SiH2I2 adsorbed on a full inhibitor layer of (dimethylamino)trimethylsilane (bound by SiMe3(NMe2) + H* → SiC3H9* + C2H7N; 0.7 per nm²) on methyl-functionalized amorphous SiO2 (model of SiOCH) with 2.8 Si-CH3/nm² and 1.4 OH/nm² (1.45 nm² cell, gas at 10 Pa) was studied in transition-state theory on ωB97M-V//r2SCAN+rVV10 (remark: not checked against measurements; one patch of a glass that a learned potential made; the slab may have a lower form; with estimated vibrations), where its log10 of the equilibrium fractional coverage by the intact molecule at 400 °C, ignoring reactions equals -9.1.
Within transition-state theory on r2SCAN+rVV10, MoO2Cl2 adsorbed on a full inhibitor layer of ethanol (bound by EtOH → C2H5O* + ½ H2; 4.7 per nm²) on bare Cu(111) surface (1.48 nm² cell, gas at 10 Pa) (remark: not checked against measurements; the inhibitors move aside, over an unknown barrier; with estimated vibrations) is found to have a log10 of the equilibrium fractional coverage by the intact molecule at 400 °C, ignoring reactions of 0.0.
Within PBEsol + non-self-consistent spin-orbit coupling on rescaled r2SCAN geometries, a freestanding NW (wire axis ∥ [0001], D = 0.73 nm) of osmium (P63/mmc, No. 194) (13 atoms per repeat) (remark: functionals differ widely on its moments) is found to have a density of states at the Fermi level of 1.72 states/(eV atom).
Ta(HF)NF3 adsorbed on the N-terminated (10-11) surface of ε-TaN was studied in r2SCAN+rVV10//rev-vdW-DF2 (remark: the same calculation in rev-vdW-DF2 missed its lab check; some starts fell apart, so it may be short-lived), where its energy of formation from Ta(s), HF(g), NH3(g) and H2(g) equals -7.98 eV.
Within r2SCAN, bcc Mo Σ5 (310)[001] symmetrical tilt grain boundary with Ti impurity (substituting on the most compressed Mo site, one solute atom per 0.78 nm²) (remark: this method missed its lab check) is found to have a solute binding energy relative to a substitutional site in bulk Mo, negative if bound of 0.11 eV.
Within ωB97M-V/SMD//B3LYP-D4, the second intermediate in the aqueous cleavage of the Ge-Si bond of Ge(SiH3)(OH)2-SiH3 (a cluster model of SiGe) by F⁻ (no further explicit waters, etchant at 1 mol/L, associative path; at this point: with the bond broken and a new group on the center) is found to have an IAO atomic charge at the Ge centre of 1.37 e, an IAO atomic charge on the departing Si atom of -0.29 e and a Ge–F Wiberg index for the newly created bond of 0.57.
Within PBEsol, Zr6PtSb2 (P-62m, No. 189) (r2SCAN structure) is found to have a vF (Fermi-surface average) of 3.49 ×10⁵ m/s.
Within RPBE//rev-vdW-DF2, NH3 adlayer on Si-terminated C54-TiSi2(111) (1.36 nm² cell) (remark: not checked against measurements) is found to have a mean energy of adsorption per adsorbed species at 0.7 nm⁻² (more negative = stronger binding, zero = unbound) of -0.24 eV, a mean energy of adsorption per adsorbed species at 2.9 nm⁻² (more negative = stronger binding, zero = unbound) of -0.08 eV and a mean energy of adsorption per adsorbed species at 4.4 nm⁻² (more negative = stronger binding, zero = unbound) of 0.06 eV.